Computed values

formula, symmetry, system, method, remark, result
tetragonal WPt14Pd, P4/mmm, "neutral missing Pt atom (site 5 of 5), 32-atom cell, chemical potentials of the pure elements", DFT (PBEsol), -, formation energy 1.3 eV
rhombohedral KTlCl2, R-3m, "neutral interstitial H atom, 28 atoms/cell", DD-PBE0, "doubtful: differences from other cells or methods may come from unequal k-meshes, smearings or other settings", largest spin moment on one atom 0.347 μB